[r2SCAN-D4//rev-vdW-DF2] solid Hf2(C8H14NO2)2(OiPr)6 (C8H14NO2 has SMILES COCCN=C(C)C=C(C)[O-]), hypothetical molecular crystal built by substitution in the Zr analogue's structure, P-1, 1 f.u. in the primitive cell (remark: the same calculation in rev-vdW-DF2 missed its lab check on differences between like compounds; melting and decomposition are ignored; this method overstates metal-organics' vapor pressures, on average over tenfold): common logarithm of the equilibrium vapor pressure in Pa at 25 °C = -5.1, common logarithm of the equilibrium vapor pressure in Pa at 125 °C = 1.5, common logarithm of the equilibrium vapor pressure in Pa at 175 °C = 3.8, common logarithm of the equilibrium vapor pressure in Pa at 225 °C = 5.5, temperature for a sublimation pressure of 1 Torr = 410 K
[r²SCAN] 4H-SiC in No. 186, scandium substituting for silicon adjacent to boron substituting for silicon (Sc_Si–B_Si), 4H polytype, charge -1, Cs symmetry, atom: the defect's B, with 4 C as neighbours: highest single-atom vibrational wavenumber with all other atoms frozen = 656 cm⁻¹, Einstein wavenumber along the intermediate principal axis (all other atoms fixed) = 617 cm⁻¹, Einstein wavenumber along the softest principal axis (all other atoms fixed) = 487 cm⁻¹
[r2SCAN-D4/SMD//B3LYP-D4] aqueous cleavage of the Sn-O bond of Sn(OH)3-OGa(OH)2(H2O) (a cluster model of an oxide of In, Ga, Zn or Sn, such as IGZO or ITO) by HF with H3O⁺, extra explicit H2O: 3, etchant: 1 mol/L, preassociated, pathway: metal binds incoming ligand first (remark: this method missed its lab check; includes the metal's uptake of water; the metal may hold too few waters; forms with a further bridge, which can be much lower, were left out): ΔG(separated reactants → reactant complex) at 25 °C = -115.4 kJ/mol, relative Gibbs energy of TS1 (Sn-F formation, 25 °C, separated reactants taken as zero) = -84.6 kJ/mol, ΔG of the first intermediate (bond unbroken, new non-aqua ligand on the metal) vs. separated reactants at 25 °C = -134.9 kJ/mol, ΔG‡ of TS2 (2 H transfers) measured from the separated reactants at 25 °C = -90.3 kJ/mol, G_rel of intermediate 2 after coordination of a new non-water ligand to the metal and before bond cleavage (25 °C, reference: separated reactants) = -92.3 kJ/mol, free energy at 25 °C of the third activated complex (cleavage of the Sn-O bond) with the separated reactants taken as zero = -76.3 kJ/mol
[r²SCAN] heavily titanium-doped GaN (P63mc, 2.78% of the gallium replaced, 1.2×10²¹ dopant atoms/cm³), dopants neutral and periodically arranged, cell fixed at undoped r2SCAN, Wyckoff site symmetry m, no SOC (remark: not checked against measurements; another form is close in energy, and other methods may prefer it; dopant states pin the Fermi level, so the carrier count is an estimate): Fermi level relative to the conduction band minimum in the rigid-band model of the undoped host with the same number of electrons = 0.536 eV, Fermi-level density of states N(E_F) for the same number of electrons in rigid host bands = 6.7e+20 per eV per cm³
[TASK] O vacancy with added N near the amorphous HfO2/amorphous InGaZn4O7 interface, 2.7 Å into the a-InGaZn4O7 from interface 1 (remark: one site in one model; a metastable level in HSE06; the glass itself may hold the carrier; the defect moves or rebonds away from this site; includes a wider rearrangement of the stack; an unsure charge correction; its depth differs with its charge; the same calculation in HSE06 missed its lab check): +4/+3 CTL referenced to the VBM of amorphous InGaZn4O7 = 1.35 eV, +3/+2 CTL referenced to the VBM of amorphous InGaZn4O7 = 1.35 eV
[optB88-vdW//rev-vdW-DF2] reaction AlH2(iPr-amd)* → AlH2* + iPr-amd* on Al-terminated NiAl(100), iPr-amd: N,N'-diisopropylacetamidinate (remark: the same calculation in rev-vdW-DF2 missed its lab check; the barrier may be far too high, as the path may not begin at the reactant's lowest pose): transition-state energy relative to the adsorbed reactant = 0.62 eV, TS energy vs. gas-phase reactant = -2.54 eV
[r²SCAN] Sn_Ga-H complex near the a-HfO2/a-InGaZnO4 interface, 1.2 Å into the a-InGaZnO4 from interface 1 (remark: one site in one model; includes a wider rearrangement of the stack; not checked against measurements): H binding energy at fixed charge state q = 0 (free-atom reference, positive = bound) = 3.70 eV
[PBEsol ΔSCF on r2SCAN+rVV10 geometries] amorphous HfO2 with 6.7 F per nm², surface Hf atom (bonded to 3 O and 2 F, and to F of the adsorbate; 3.4 Å below the adsorbate-free surface's top heavy atom) beside reacted NF3 (split into NO (with O from the slab, with no bond to the surface) and 3 × F (on Hf)), coverage 0.84 per nm² (remark: its lab check passed, but had no case like this; one small patch, and a learned potential made the glass; the surface is metastable, as it has a lower form; other products may be lower; less sure for a transition metal in a compound): Hf 4f7/2 binding energy shift relative to the substrate peak = 1.08 eV
[HSE06] Si4O5N2/Si(001), Si dangling bond (backed by three Si, a centre of the Pb family) with Sb in place of the Si near the interface, 0.9 Å from interface 1 on the Si side (remark: one site in one model; shallow levels aren't counted): single stable charge state over the full range of E_F in the Si gap = 0.00 e
[rev-vdW-DF2] GaEt3/Pd(111) (clean surface), coverage 0.95 per nm², reacted: split into GaC2H5 (on Pd) and 2 × C2H5 (on Pd), 2 Ga-C bonds opened (remark: the same calculation in r2SCAN+rVV10 missed its lab check; other products may be lower): reactive adsorption energy E_ads vs. gas-phase adsorbate (more negative = stronger binding) = -3.16 eV
[transition-state theory with Eckart tunneling on PBE0-D3(BJ)//ωB97X-D3(BJ)] Hf(CH3O)2Cl2 + CH3OH → Hf(CH3O)3Cl + HCl (gas-phase protonolysis) (remark: the same calculation in ωB97M-V missed its lab check on rates): log10 k at 100 °C (high-pressure limit, k in cm³ molecule⁻¹ s⁻¹) = -16.4, log10 k at 200 °C (high-pressure limit, k in cm³ molecule⁻¹ s⁻¹) = -16.0, log10 k at 300 °C (high-pressure limit, k in cm³ molecule⁻¹ s⁻¹) = -15.7, log10 k at 400 °C (high-pressure limit, k in cm³ molecule⁻¹ s⁻¹) = -15.5
[PBEsol] In diffusion along the coincidence interface of Cu(111) with Si-terminated 3C-SiC(111), commensurate 13:9 interface supercell, rotated 13.9°, SiC strained -1.4%/-1.4% (remark: the same calculation in r2SCAN missed its lab check; an idealized interface): Q ∥ [-101] (incl. any defect formation) = 1.57 eV, Q ∥ [1-21] (incl. any defect formation) = 1.57 eV, change in diffusion activation energy from bulk to boundary (direction of lowest activation energy) = -0.23 eV, lowest grain-boundary diffusion activation energy relative to bulk, including the segregation energy = -0.28 eV
[ωB97M-V/SMD//B3LYP-D4] aqueous cleavage of the Ge-Si bond of Ge(OH)-Si at a corner of a ten-atom cage cut from silicon and capped with H, as on a (111) face, with Si elsewhere (a cluster model of SiGe) by HF2⁻, 3 extra explicit H2O, [etchant] = 1 M, direct route, no adduct (remark: this method missed its lab check): electronic complexation energy (reactant complex minus separated reactants) = -43.8 kJ/mol, electronic energy of the transition state relative to the separated reactants, Ge-F forms, Ge-Si breaks and 2 H transfers = 104.1 kJ/mol, electronic energy of the post-reactive complex measured from the reactants at infinite separation = -33.8 kJ/mol
[HISS] an O vacancy near the interface of HfSiO4 on Si(001), 5.6 Å into the amorphous HfSiO4 from interface 1, the upper (001) face of Si against HfSiO4, at a site bonded to 1 Hf + 1 Si, Fermi level at the VBM of Si, against O2 molecules (remark: one site in one model; not converged with the cell's size; a lower structure may be missing; not checked against measurements): defect formation energy in charge state +2 = 6.01 eV
[rev-vdW-DF2] a single In adatom on Ge(100)-(2×1), with one H on each dimer atom (remark: the same calculation in r2SCAN+rVV10 missed its lab check on barriers): ΔE_hop, easy direction = 0.211 eV, adatom migration barrier for hopping in the second most favourable direction = 0.380 eV
[HISS] interstitial H near the interface of SiO2 on relaxed Si0.75Ge0.25(001), 8.6 Å from interface 1 inside Si0.75Ge0.25, charge-dependent bonding: 2 Si at +1, 1 Si at -1 (remark: one site in one model; a metastable level in HSE06; its depth differs with its charge; the same calculation in HSE06 missed its lab check): 0/-1 trap level above the Si0.75Ge0.25 valence band edge = 0.55 eV